DFT results

[r²SCAN+rVV10] tetragonal MoCu2Se4 (I-42m): √⟨u²⟩ per Cartesian component for Cu at 0 K = 0.049 Å, √⟨u²⟩ per Cartesian component for Mo at 0 K = 0.035 Å, √⟨u²⟩ per Cartesian component for Se at 0 K = 0.045 Å
[r²SCAN+rVV10] zinc-blende silver iodide: √⟨u²⟩ per Cartesian component for Ag at 0 K = 0.065 Å, √⟨u²⟩ per Cartesian component for I at 0 K = 0.054 Å
[r²SCAN+rVV10] rhombohedral GaCdSbSe (R3m): √⟨u²⟩ per Cartesian component for Cd at 0 K = 0.047 Å, √⟨u²⟩ per Cartesian component for Ga at 0 K = 0.045 Å, √⟨u²⟩ per Cartesian component for Sb at 0 K = 0.039 Å, √⟨u²⟩ per Cartesian component for Se at 0 K = 0.045 Å
[r2SCAN] YCuSe2 (C2/m): √⟨u²⟩ per Cartesian component for Y at 0 K = 0.041 Å, √⟨u²⟩ per Cartesian component for Cu at 0 K = 0.053 Å, √⟨u²⟩ per Cartesian component for Se at 0 K = 0.042 Å
[r2SCAN] Ge3N4 (P31c): √⟨u²⟩ per Cartesian component for Ge at 0 K = 0.033 Å, √⟨u²⟩ per Cartesian component for N at 0 K = 0.052 Å
[r²SCAN+rVV10] tetragonal RbAlN4H8 (P4/n): √⟨u²⟩ per Cartesian component for Rb at 0 K = 0.059 Å, √⟨u²⟩ per Cartesian component for Al at 0 K = 0.055 Å, √⟨u²⟩ per Cartesian component for N at 0 K = 0.077 Å, √⟨u²⟩ per Cartesian component for H at 0 K = 0.149 Å
[r²SCAN+U] orthorhombic CrCaB3O7 (Cmme): √⟨u²⟩ per Cartesian component for Ca at 0 K = 0.052 Å, √⟨u²⟩ per Cartesian component for Cr at 0 K = 0.034 Å, √⟨u²⟩ per Cartesian component for B at 0 K = 0.049 Å, √⟨u²⟩ per Cartesian component for O at 0 K = 0.049 Å
[r2SCAN] cubic Pt2La2O7 (Fd-3m): √⟨u²⟩ per Cartesian component for La at 0 K = 0.033 Å, √⟨u²⟩ per Cartesian component for Pt at 0 K = 0.025 Å, √⟨u²⟩ per Cartesian component for O at 0 K = 0.054 Å